Calculated properties

crystal	functional	nearest-neighbor Os distance at the lowest-energy site [Å]	adatom height at the lowest-energy site, relative to the outermost atom of the clean surface [Å]	Bader charge at the most stable site [e]	adatom local spin magnetic moment, magnitude, by Hirshfeld analysis at the energetically most favorable site [Bohr magnetons]	E_hcp − E_fcc [eV]
one adsorbed Zr atom on an Os(0001) substrate	r²SCAN+rVV10	2.57	2.01	1.32	0.00	-0.363